First-principles data

GaAl2N3 [Imm2] by r2SCAN → mean atomic volume 11 Å³ per atom
PdS₂Cl₆ [#2], 1 GPa by r2SCAN+D3(BJ) (remark: doubtful: it relaxed to a cell whose proportions differ from the given one's by over 8%) → mean atomic volume 24 Å³ per atom
WRu₂Ga [#225] by PBEsol → mean atomic volume 14 Å³ per atom
VWB₄ [#71] by PET-OMat-S (machine-learned potential) → mean atomic volume 8 Å³ per atom